DFT results

perovskite SrHfO₃:(La,K) with 1 La and 1 K on the Sr sublattice, 8 formula units, lowest-energy configuration found, zero stress, space group Pm, pseudocubic axes with a ≤ b ≤ c by PBEsol on r²SCAN+rVV10 geometries (remark: not checked against measurements) => mean Z*aa(K) 1.18 e, bb component of the Born effective charge tensor averaged over K sites 1.24 e, site-averaged BEC of K along c 1.15 e, mean Z*aa(Hf) 5.71 e, bb component of the Born effective charge tensor averaged over Hf sites 5.69 e, site-averaged BEC of Hf along c 5.69 e
KNbO₃ (perovskite), (111)-oriented film, biaxial strain 0%, space group Cm (No. 8), pc axes with a ≤ b ≤ c by PBEsol on r²SCAN+rVV10 geometries (remark: not checked against measurements; functionals give different space groups) => mean Z*aa(K) 1.16 e, bb component of the Born effective charge tensor averaged over K sites 1.17 e, site-averaged BEC of K along c 1.17 e, mean Z*aa(Nb) 8.13 e, bb component of the Born effective charge tensor averaged over Nb sites 7.92 e, site-averaged BEC of Nb along c 7.92 e